DFT results

Formula, Symmetry, Theory, Result
MgRh3In2, "Cmmm, no. 65", r2SCAN meta-GGA, mean Bader basin volume (Mg) 5.3 Å³; mean Bader basin volume (Rh) 20.0 Å³; mean Bader basin volume (In) 14.9 Å³
Ba3PS, "P21/m, no. 11", r2SCAN+rVV10, elastic constant (C11) 32.2 GPa; elastic constant (C12) 16.5 GPa; elastic constant (C13) 12.4 GPa; elastic constant (C22) 46.4 GPa; elastic constant (C23) 12.8 GPa; elastic constant (C33) 53.7 GPa